Computed values

With DFT-HSE06, we obtain for O_i point defect near the interface of a-ZrO₂ on a-Al₂O₃ (2.7 Å into the amorphous Al2O3 from interface 1, bonded to 1 Al + 1 O at charge +2, bonded to 2 Al + 1 Zr at charge -2) (remark: one site in one model; not converged with the cell's size; its depth differs with its charge; this method missed its lab check) a vertical defect level above the valence band edge of amorphous ZrO₂, charge state -1 to -2 of 3.38 eV, a relaxation energy after the vertical transition from charge -1 to -2 of 1.70 eV, a vertical defect level above the valence band edge of amorphous ZrO₂, charge state -2 to -1 of 0.23 eV, a relaxation energy after the vertical transition from charge -2 to -1 of 1.45 eV and a total mass-weighted displacement, -1/-2 of 3.3 amu^½ Å.